{"compound": "trigonal Mg₃HgZn₂Te₆", "space_group": "P3m1, No. 156", "system": "substitutional thallium on the mercury site, 1 out of 4", "method": "mBEEF", "remark": "doubtful: the moment doesn't fit the electron count, so bands are partly filled on this k-mesh", "M_tot per cell [μ_B]": 0.556, "largest atomic spin magnetic moment [μ_B]": 0.103}
{"compound": "orthorhombic Mg₃VO₄", "space_group": "Cmmm, No. 65", "system": "substitutional lithium on the magnesium site (site 1 of 2), 1 out of 12", "method": "r²SCAN", "remark": "doubtful", "M_tot per cell [μ_B]": 0.469, "largest atomic spin magnetic moment [μ_B]": 2.266}
{"compound": "akimotoite (magnesium metasilicate)", "space_group": "R3̄, No. 148", "system": "substitutional bromine on the oxygen site, doped with 2.38% bromine", "method": "r²SCAN", "remark": "doubtful: the cell isn't fully relaxed", "M_tot per cell [μ_B]": 1, "largest atomic spin magnetic moment [μ_B]": 0.181}
{"compound": "monoclinic CsRbAuP", "space_group": "P2₁/m, No. 11", "system": "neutral vacancy on the rubidium sublattice, simulation box of 32 atoms", "method": "r2SCAN+D4", "remark": "doubtful: the moment doesn't fit the electron count, so bands are partly filled on this k-mesh", "M_tot per cell [μ_B]": 0.870, "largest atomic spin magnetic moment [μ_B]": 0.084}
{"compound": "tetragonal Ga₂Al₃P₅", "space_group": "I4̄m2, No. 119", "system": "substitutional germanium on the phosphorus site (site 1 of 3), 1 out of 25", "method": "r2SCAN+rVV10", "remark": "doubtful", "M_tot per cell [μ_B]": 0.250, "largest atomic spin magnetic moment [μ_B]": 0.042}
{"compound": "Mg3Ga2SnO8", "space_group": "Cm", "system": "neutral Ga vacancy (site 2 of 2), 28-atom cell", "method": "r²SCAN", "M_tot per cell [μ_B]": 3, "largest atomic spin magnetic moment [μ_B]": 0.716}
{"compound": "triclinic MgMn₂P₂O₈F₂", "space_group": "P1̄, No. 2", "system": "neutral vacancy on the manganese sublattice (site 2 of 2), simulation box of 30 atoms", "method": "PBEsol", "M_tot per cell [μ_B]": 3, "largest atomic spin magnetic moment [μ_B]": 3.089}
{"compound": "tetragonal CrAu₈", "space_group": "I4/mmm, No. 139", "system": "substitutional platinum on the gold site (next to 10 Au and 2 Cr), 1 out of 24", "method": "PBEsol", "remark": "doubtful", "M_tot per cell [μ_B]": 13.02}